Task: estimate the r²SCAN result for an O atom (bonded to 2 In and 1 Ga; 3.58 Å from the defect) at interstitial H (charge +1; as a hydroxyl; nearest metals Ga at 2.4 Å, In at 2.6 Å, Zn at 2.7 Å, Ga at 2.9 Å and Zn at 3.4 Å) in low-density amorphous InGaZnO4 (5.24 g/cm³) (remark: not checked against measurements; a learned potential made the glass; without the cell's charged background, about 0.2 eV higher per unit of positive charge; with the core hole its sign may differ).
Answer: initial-state O 1s binding energy relative to the average for oxygen in the defect-free film 0.00 eV and ΔE_B(O 1s, initial state) with respect to the same site in the defect-free cell 0.02 eV